Calculated properties

We ran GGA-PBEsol on a neutral vacant N site (Va<sub>N</sub>) in HgZnC<sub>4</sub>N<sub>4</sub>Se<sub>4</sub> in P1 (28-atom supercell, referenced to the pure elements) (remark: doubtful: it relaxed to a cell whose proportions differ from the given one's by over 8%) and found that its formation energy is 3.09 eV.
We ran r²SCAN on a neutral Cu vacancy (11-fold site) in Cu5SnAs in P4/mmm (28-atom cell, from the pure elements) and found that its formation energy is 0.04 eV.
We ran MACE-MPA-0 (machine-learned potential) on a neutral vacant Ga site (Va<sub>Ga</sub>) (site 3 of 3) in Ga<sub>6</sub>PAs<sub>5</sub> in P-4m2 (24-atom supercell, referenced to the pure elements) and found that its formation energy is 2.97 eV.
When a neutral Al vacancy (next to 6 Al, 6 Co and 2 Cu) in Co5CuAl6 in Cmmm (36-atom cell, from the pure elements) is calculated with GGA-PBEsol, the formation energy is 2.70 eV.